First-principles data

formula  symmetry  system  functional  remark  result
HfZrSe4  -  freestanding sheet, -3% uniaxial strain along a shortest lattice vector  PBEsol  -  elastic strain energy 8.764 meV per atom; uniaxial membrane stress (negative in compression) -2.260 N/m
IrMoO4  #65  -  PBEsol+U  not the ground state  calculated E_gap 0.0 eV
AlBP2  #38  -  rVV10  -  formation energy per atom 0.1 eV atom⁻¹
Sn3GeSi2  P3m1  -0.5% biaxial strain in the (10-10) plane  GFN1-xTB (tight binding)  -  elastic strain energy 0.452 meV per atom; ⟨σ∥⟩ (tension positive) -0.480 GPa
InGaN2  #156  -2% biaxial strain in the (0001) plane  GFN1-xTB (tight binding)  -  minimum optical phonon frequency ω_min at the Γ point (imaginary modes negative) 78.57 cm⁻¹
Ag3Cu3In2  #25  +2% uniaxial strain along [100]  PBE+D3(BJ)  -  calculated E_gap 0.0 eV
Ga2PAs  #156  +3% biaxial strain in the (0001) plane  r2SCAN  -  cell parameter a 4.048 Å; unit-cell parameter c 19.02 Å; volumetric mass density 4.528 g/cm3; average nearest-neighbor distance 2.407 Å; smallest first-neighbour distance of gallium 2.363 Å; distance from Ga to its farthest first-shell neighbor 2.472 Å
Ta2O5  #8  +4.5% shear strain between [100] and [010]  r2SCAN  doubtful  hole effective mass (harmonic mean over directions) 2.346 mₑ
Sr2FeTeO6  #225  -  SevenNet-l3i5 (machine-learned potential)  -  V/N 13 Å3/atom
Sb8Te3Se9  #6  +1% uniaxial strain along [010]  PBE+D3(BJ)  -  elastic strain energy 0.492 meV per atom; applied uniaxial stress (σ > 0 for tension) 0.582 GPa
Ta3VS10  #38  -  r2SCAN  -  volumetric mass density 3.908 g/cm3; average nearest-neighbor distance 2.233 Å; cell parameter a 8.288 Å; unit cell dimension b 8.329 Å; unit-cell parameter c 11.26 Å; S-site bond distance averaged over the first neighbor shell 2.332 Å
HgPbSSe  #156  -  rev-vdW-DF2  -  volumetric mass density 6.575 g/cm3; average nearest-neighbor distance 2.687 Å; cell parameter a 4.387 Å; unit-cell parameter c 7.862 Å; average of the 4 shortest interatomic distances from the Hg site 2.669 Å
LuCu2Tl  Fm-3m  -  PBEsol  -  formation energy per atom -0.2 eV atom⁻¹
Mo3N2  #160  -  PET-OMat-S (machine-learned potential)  -  minimum optical phonon frequency ω_min at the Γ point (imaginary modes negative) 67.24 cm⁻¹
ZrTi3O8  #8  +1.5% biaxial strain in the (010) plane  PBEsol  -  me* 0.73 mₑ
CdZnF4  -  sheet, +2.4% uniaxial strain along a shortest lattice vector  PBEsol  -  ionization potential (IP) 8.7 eV